DFT results

Calculations on GeI$_{3}$Br$_{4}$ (No. 38) with r2SCAN+rVV10 yield an imaginary part of the interband dielectric function at 3 eV of 9.8 and an imaginary part of the interband dielectric function at 5 eV of 0.36.

With r2SCAN meta-GGA, we obtain for YPt$_{4}$In (No. 216) an imaginary part of the interband dielectric function at 0.5 eV of 89, an imaginary part of the interband dielectric function at 0.75 eV of 35, an imaginary part of the interband dielectric function at 1 eV of 29, an imaginary part of the interband dielectric function at 1.25 eV of 27, an imaginary part of the interband dielectric function at 1.5 eV of 28 and an imaginary part of the interband dielectric function at 2 eV of 27.

With r2SCAN meta-GGA, we obtain for La$_{2}$Ni$_{12}$Si$_{7}$ (No. 174) an imaginary part of the interband dielectric function at 3 eV of 8.9 and an imaginary part of the interband dielectric function at 5 eV of 9.1.

Calculations on MgRh$_{6}$As$_{4}$ (No. 187) with r2SCAN meta-GGA yield an imaginary part of the interband dielectric function at 3 eV of 15 and an imaginary part of the interband dielectric function at 5 eV of 9.5.